{"compound": "Sr2CuO3", "space_group": "Immm", "system": "substitutional Mg impurity at the Cu site, 1 of 5 replaced", "method": "optPBE-vdW", "density of states within about 0.4 eV of the Fermi energy [states/eV per atom]": 0.133}
{"compound": "MgZnC2N4", "space_group": "P2/m", "method": "evGW0@r2SCAN", "computed E_gap [eV]": 4.41}
{"compound": "LiCeCu2P2", "system": "(11-20) film, t ≈ 8 Å, outermost Ce atoms replaced with La", "method": "HSE06", "remark": "doubtful", "computed E_gap [eV]": 0.36}
{"compound": "Ba2TlNbO6", "space_group": "R-3", "system": "neutral Tl-on-Ba antisite, 30-atom cell", "method": "r2SCAN+D3(BJ)", "net spin magnetic moment per cell [Bohr magnetons]": 0.995, "max. atomic spin moment ms [Bohr magnetons]": 0.228}
{"compound": "Ag4Al3", "space_group": "R-3m", "system": "(11-20) surface, 4.3 Å film", "method": "PBEsol", "computed E_gap [eV]": 0.00}
{"compound": "Sn2Ge3SiN8", "space_group": "R3m", "system": "neutral Ge-site vacancy, 28-atom supercell", "method": "HISS", "computed widest gap in the density of states around EF [eV]": 0.677, "computed gap between the highest occupied and lowest unoccupied levels [eV]": 0.677, "net spin magnetic moment per cell [Bohr magnetons]": 4, "max. atomic spin moment ms [Bohr magnetons]": 0.664}
{"compound": "Mg2BN2Br", "system": "(010) film, ~10 Å thick", "method": "HISS", "computed E_gap [eV]": 4.04}
{"compound": "MgHf2Ni4Al(11-20) surface", "space_group": "P-3m1", "system": "10.3 Å slab", "method": "r2SCAN+rVV10", "surface energy per unit area [J/m^2]": 2.18}
{"compound": "TlNbOF4", "space_group": "C2", "method": "PBEsol", "computed E_gap [eV]": 3.90}
{"compound": "K2CuBr3", "space_group": "Pnma", "method": "CAM-B3LYP", "computed widest gap in the density of states around EF [eV]": 6.739, "computed gap between the highest occupied and lowest unoccupied levels [eV]": 6.739}
{"compound": "NiO2", "system": "substitutional S impurity at the O site in a sheet, 1 of 24 replaced", "method": "AM05", "remark": "doubtful", "CBM depth below vacuum [eV]": 6.33}
{"compound": "Ta2NbW5", "space_group": "I4/mmm", "system": "(100) surface, 9.0 Å film", "method": "HSE12s", "remark": "doubtful: it includes the strain energy of another functional's geometry", "surface energy per unit area [J/m^2]": 3.39}
{"compound": "UOSe", "space_group": "P4/nmm", "method": "PBEsol", "magnetic moment per atom [μB/atom]": 0.66}
{"compound": "MgCdHg2Te4(11-20) surface", "space_group": "R3m", "system": "9.2 Å slab", "method": "r²SCAN", "surface energy per unit area [J/m^2]": 0.22}
{"compound": "NaO2Cl", "space_group": "C2/c", "system": "(100) surface, 5.8 Å film", "method": "HSE12", "remark": "doubtful: it includes the strain energy of another functional's geometry", "surface energy per unit area [J/m^2]": 0.12}
{"compound": "Zr2InAl", "space_group": "I-4m2", "method": "HSE12s", "computed E_gap [eV]": 0.00}